Calculated properties

Calculations on FrHgLiSeTe (C2221) with r²SCAN+D3(BJ) (remark: doubtful: it includes the strain energy of another functional's geometry) yield an energy of mixing from FrLiHgSe2 and FrLiHgTe2 in the I-4m2 structure of 9.641 meV/atom.